First-principles data

r2SCAN run on Ba2ZnCdO2S2 (Cm) (remark: doubtful: it includes the strain energy of another functional's geometry) finished: energy of mixing from BaCdOS and BaZnOS in the P63mc structure = -0.138 meV/atom